DFT results

* alpha-Al2O3 (#167), complex formed by N replacing O and Hf replacing Al, charge -1, spin 1/2, about C1 symmetry, nucleus: O with 4 Al at 1.85 to 1.98 Å, 3.36 Å from the atom with the most spin: PBEsol on HSE06 geometries isotropic ¹⁷O hyperfine coupling a -29.7 MHz, axial ¹⁷O hyperfine coupling b (A∥ = a + 2b) -1.08 MHz, quadrupole coupling eQVzz/h of ¹⁷O 2.11 MHz, net spin on the atom (in its Voronoi cell) 0.027 electrons
* ferroelectric orthorhombic HfO2, Ta replacing Hf, charge 0, spin 1/2, about C1 symmetry, nucleus: O with 3 Hf at 2.03 to 2.14 Å, 3.47 Å from the atom with the most spin: r2SCAN on HSE06 geometries (remark: the electron may be partly the host's own; in a test radical the isotropic part was over 25% off the all-electron value) isotropic ¹⁷O hyperfine coupling a -7.63 MHz, axial ¹⁷O hyperfine coupling b (A∥ = a + 2b) -1.14 MHz